Simulation summary

LAK gives hexagonal Ti$_3$Pd$_3$Si$_2$Ge (space group P$\bar{6}$, no. 174) a DOS near E$_F$ (about ±0.4 eV) of 0.560 states/eV per atom.

r2SCAN+SOC predicts that tetragonal SrPdAuSi$_2$ (space group I$\bar{4}$m2, no. 119) has a DOS near E$_F$ (about ±0.4 eV) of 0.410 states/eV per atom.